First-principles data

rhombohedral Al4Pt2V (space group R-3m), +1% strain applied along the [1-100] axis by PBEsol (remark: not the ground state) => net magnetization 0.0 Bohr magnetons per atom
gamma-UNa2F6 by PBEsol => net magnetization 0.2 Bohr magnetons per atom
Cr2Pt3Cu (space group P4/mmm) by PBEsol => net magnetization 0.1 Bohr magnetons per atom
trigonal CuNiCo (space group P3m1) by PBEsol => net magnetization 0.7 Bohr magnetons per atom
orthorhombic Al2PtCo2Ti (space group Amm2) by PBEsol => net magnetization 0.1 Bohr magnetons per atom
trigonal WMnRaO6 (space group P312), at 6 GPa by r2SCAN => net magnetization 0.3 Bohr magnetons per atom
triclinic C30H16N9 (space group P-1) by r2SCAN+D3(BJ) => net magnetization 0.0 Bohr magnetons per atom
trigonal MnNiBa6 (space group P-31c) by r2SCAN (remark: not the ground state) => net magnetization 0.4 Bohr magnetons per atom
AgVI4 (space group C2) by r2SCAN => net magnetization 0.0 Bohr magnetons per atom
monoclinic Ni3Pt5Fe2 (space group C2/m), -1% strain applied along the [010] axis by PBEsol => net magnetization 0.9 Bohr magnetons per atom
orthorhombic Ni4Co2FeMn (space group Pmm2), -3% biaxial strain parallel to (001) by LDA => net magnetization 1.3 Bohr magnetons per atom
monoclinic V2Zn2Se3S3 (space group Pm) by r2SCAN => net magnetization 0.2 Bohr magnetons per atom
trigonal IrRbAsO6 (space group P312) by OFR2 => net magnetization 0.2 Bohr magnetons per atom
CrCoCuCd (space group P4/nmm) by r2SCAN => net magnetization 1.0 Bohr magnetons per atom
trigonal Ag2SmLiP2 (space group P-3m1) by PBEsol => net magnetization 0.9 Bohr magnetons per atom
cubic cerium gallate (space group Pm-3m) by r2SCAN => net magnetization 0.2 Bohr magnetons per atom
tetragonal NiCo2Ir12 (space group I4/m), +1.6% biaxial strain parallel to (001) by r2SCAN => net magnetization 0.4 Bohr magnetons per atom
cubic InRuCaBaO6 (space group F-43m) by LDA (remark: not the ground state) => net magnetization 0.3 Bohr magnetons per atom
MgMnSe2 (space group P-4m2), at 1.5 GPa by LDA => net magnetization 1.2 Bohr magnetons per atom
orthorhombic Ni2PdCuMn4 (space group Cmmm), at 10 GPa by PBEsol => net magnetization 0.9 Bohr magnetons per atom
tetragonal Pt3Co3MoTi (space group P-4m2), -2.25% biaxial strain parallel to (001) by r2SCAN => net magnetization 0.5 Bohr magnetons per atom
rhombohedral VHf2S6 (space group R-3), +3% biaxial strain parallel to (0001) by rev-vdW-DF2 => net magnetization 0.1 Bohr magnetons per atom
Gd2Ni8PbGe (space group Immm) by r2SCAN => net magnetization 1.2 Bohr magnetons per atom
W2V2STe7 (space group P3m1), +2% biaxial strain in the (0001) plane by r2SCAN+rVV10 => net magnetization 0.2 Bohr magnetons per atom
orthorhombic Ag5Co6Nb (space group Cmmm) by HSE06 => net magnetization 0.9 Bohr magnetons per atom
monoclinic Ir2MnCe2 (space group C2/m) by r2SCAN => net magnetization 0.2 Bohr magnetons per atom
hexagonal SnFe3U2 (space group P63/mmc) by LDA (remark: doubtful) => net magnetization 0.3 Bohr magnetons per atom
orthorhombic CuK2C2O6 (space group Fdd2), at 6 GPa by HISS => net magnetization 0.1 Bohr magnetons per atom
CsTiSe2 (space group C2/c), -2% biaxial strain in the (100) plane by PBEsol => net magnetization 0.2 Bohr magnetons per atom
monoclinic Ni2Au2TeO6 (space group C2/m) by PBEsol (remark: not the ground state) => net magnetization 0.4 Bohr magnetons per atom
tetragonal Ni2FeV (space group P4/mmm), -0.5% biaxial strain parallel to (001) by PBEsol+SOC (remark: doubtful) => net magnetization 0.2 Bohr magnetons per atom
tetragonal MnLaMg2Ba (space group P4/mmm) by AM05 => net magnetization 0.3 Bohr magnetons per atom